Simulation summary

At the r²SCAN level, an interstitial He atom in sodium germanate (Na2GeO3) (P31) shows a total magnetic moment of the cell with one extra He atom relative to the pristine cell of 0.00 μB. According to r²SCAN, an interstitial He atom in Ta16Ni3Si4 (P422) has a total magnetic moment of the cell with one extra He atom relative to the pristine cell of 0.00 μB. According to r²SCAN, an interstitial He atom in Y4Al2C5 (P2/m) has a total magnetic moment of the cell with one extra He atom relative to the pristine cell of 0.00 μB. According to r²SCAN, an interstitial He atom in Mg3Sc7N9 (Amm2) has a total magnetic moment of the cell with one extra He atom relative to the pristine cell of 0.00 μB. At the r²SCAN level, an interstitial He atom in hafnium pyroarsenate (HfAs2O7) (P21) shows a total magnetic moment of the cell with one extra He atom relative to the pristine cell of 0.00 μB. At the r²SCAN level, an interstitial He atom in SrMg5Sn3N8 (P1) shows a total magnetic moment of the cell with one extra He atom relative to the pristine cell of 0.00 μB. At the r²SCAN level, an interstitial He atom in Ta7C8 (Fm-3m) shows a total magnetic moment of the cell with one extra He atom relative to the pristine cell of 0.00 μB. According to r²SCAN, an interstitial He atom in Hf2Ta4Rh7GeSb5Te (P1) has a total magnetic moment of the cell with one extra He atom relative to the pristine cell of 0.00 μB. According to r²SCAN, an interstitial He atom in ScWN3 (I4/m) has a total magnetic moment of the cell with one extra He atom relative to the pristine cell of 0.00 μB. At the r²SCAN level, an interstitial He atom in Zr3SiC (Cmcm) shows a total magnetic moment of the cell with one extra He atom relative to the pristine cell of 0.00 μB. According to r²SCAN, an interstitial He atom in Y5Ni10Al2 (Imm2) has a total magnetic moment of the cell with one extra He atom relative to the pristine cell of 0.00 μB. According to r²SCAN, interstitial He in ScTiN2 (R-3m) has a total magnetic moment of the cell with one extra He atom relative to the pristine cell of 0.00 μB.